Formula & Space group & Method & Cell parameter a [Å] & c-axis lattice parameter [Å] & Theoretical density [g/cc] & Mean distance to the closest neighbouring atom [Å] \\
\hline
Zn3S2Te & R3m & DFT-r2SCAN & 3.985 & 29.39 & 4.781 & 2.381 \\